Computed values

According to r2SCAN, SnGeSi4 in P-1, No. 2 (remark: doubtful: it includes the strain energy of another functional's geometry) has a mixing energy relative to GeSi2 and SnSi2 in the C2/m structure of 4.004 meV per atom.